First-principles data

Crystal & Symmetry & Case & Theory & Longest distance from Nb to its first shell of neighbours [Å] & Mean transverse strain [%] \\
\hline
TaNb3As2Bi2 & Pmm2 & +3% uniaxial strain along [001] & DFT-PBEsol & 2.874 & -0.898 \\